First-principles data

Formula & Space group & System & Theory & Remark & Result \\
\hline
wurtzite ZnO(10-10) fluorinated to 11.9 F/nm² & - & surface Zn atom (bonded to O and 2 F, and to 2 F of the adsorbate; 2.7 Å below the adsorbate-free surface's top heavy atom) beside reacted NF3 (split into NO (with O from the slab, with no bond to the surface) and 3 × F (on Zn)), surface concentration Γ = 0.75 nm⁻² & r2SCAN on r2SCAN+rVV10 geometries & the surface is metastable, as it has a lower form; other products may be lower & initial-state Bader charge of Zn (no core hole) 1.43 e; Bader charge of Zn with the core hole (hole charge included) 2.05 e \\
F-covered AlN(0001) (3 F per 4 topmost Al) & - & Zn atom (in C2H5Zn; bonded to C, and to 3 F of the surface) of reacted ZnEt2 (split into C2H5Zn (on F) and C2H5 (on Al)), surface concentration Γ = 1.00 nm⁻² & r2SCAN on r2SCAN+rVV10 geometries & the slab has an unscreened polarization field; other products may be lower & initial-state Bader charge of Zn (no core hole) 1.09 e; Bader charge of Zn with the core hole (hole charge included) 1.67 e; gain in QTAIM electron population of the adsorbate due to the core hole (exaggerates the charge transfer) 0.15 \\
NbN & P-6m2 & Zn on Nb's site & DFT (r2SCAN) & - & Bader charge on Zn 0.89 e; magnetic moment on the Zn atom 0.14 μ_B; relaxation volume ΔV$_{rel}$ -1.0 Å^3; d$_{min}$(Zn-N) 2.31 Å; d$_{min}$(Zn-Nb) 2.83 Å \\
zinc-blende GaAs & - & Zn–Se defect pair ($\mathrm{Zn_{Ga}}$–$\mathrm{Se_{As}}$), charge 0, atom: Zn with 3 As at 2.42 Å and 1 Se at 2.58 Å, part of the defect & DFT (r2SCAN) & - & ground-state partial charge on zinc from Bader analysis 0.60 e \\
cubic ZnSe & - & H–vacancy defect pair ($\mathrm{H_{i}}$–$\mathrm{Va_{Se}}$), q = +1 & DFT (r2SCAN) & - & Zn Bader charge averaged over 2 atoms located 2.0 Å from the center of the defect 0.81 e; Zn Bader charge averaged over 2 atoms located 3.3 Å from the center of the defect 0.77 e; Se Bader charge averaged over 4 atoms located 3.7 Å from the center of the defect -0.80 e; Se Bader charge averaged over 2 atoms located 3.8 Å from the center of the defect -0.80 e; Se Bader charge averaged over 2 atoms located 4.1 Å from the center of the defect -0.79 e; Se Bader charge averaged over 4 atoms located 4.3 Å from the center of the defect -0.79 e \\
one Zn adatom on free-standing monolayer 1H-MoS$_2$ carrying a columnar O double substitution of S & - & at its landing site & r2SCAN+rVV10 & - & Bader charge of Zn 0.19 e; Hirshfeld spin population of Zn, N↑ − N↓ 0.00 μ_B; total magnetisation 0.0 μ_B; d$_{min}$(Zn–O) 2.33 Å \\
Zn_i in amorphous MgSiO$_3$ & - & in the 0 charge state, mean over the most stable site of each cell & DFT (r2SCAN) & a learned potential made the glass & Bader charge of Zn 0.08 e; total magnetisation 0.0 μ_B \\
amorphous Ru$_{46}$W$_{28}$N$_{26}$ with one Ru atom replaced by Zn & - & mean of the per-site values & DFT (r2SCAN) & a learned potential made the glass & Bader charge of Zn 0.39 e; atoms-in-molecules (AIM) volume of Zn 10.9 Å^3; local magnetic moment of Zn 0 μ_B; nearest-neighbour distance from Zn 2.10 Å \\